Computed values

- H-terminated Si(110) (one H per surface Si atom), recoil ejection of H from the surface, primary knock-on atom H in the topmost position, 1 H–Si bond to the slab, directed along the normal toward vacuum, 1.25 nm² cell, 0 K: r²SCAN molecular dynamics (remark: this method missed its lab check on differences between elements' cohesive energies; from the kinematics of one elastic head-on hit from behind, so not a sputtering threshold) incident He ion energy E_i at which T_max reaches the recoil threshold 5.74 eV, incident Ne ion energy E_i at which T_max reaches the recoil threshold 20.3 eV, incident Ar ion energy E_i at which T_max reaches the recoil threshold 38.4 eV, incident Kr ion energy E_i at which T_max reaches the recoil threshold 78.5 eV, incident Xe ion energy E_i at which T_max reaches the recoil threshold 122 eV, minimum electron kinetic energy needed to reach the recoil threshold 1.69 keV
- initially bare TiN(100), then modified (N replaced by 3 F: 2.8 per nm²), recoil ejection of F from the surface, momentum imparted along the outward normal to the topmost atom, F, held to the surface by 2 F-Ti bonds, 0.71 nm² surface cell at 0 K: r²SCAN molecular dynamics (remark: not checked against measurements; the fragment may still share charge with the slab where its flight was stopped; from the kinematics of one elastic head-on hit from behind, so not a sputtering threshold) incident He ion energy E_i at which T_max reaches the recoil threshold 16.2 eV, incident Ne ion energy E_i at which T_max reaches the recoil threshold 9.35 eV, incident Ar ion energy E_i at which T_max reaches the recoil threshold 10.7 eV, incident Kr ion energy E_i at which T_max reaches the recoil threshold 15.5 eV, incident Xe ion energy E_i at which T_max reaches the recoil threshold 21.1 eV, minimum electron kinetic energy needed to reach the recoil threshold 75.3 keV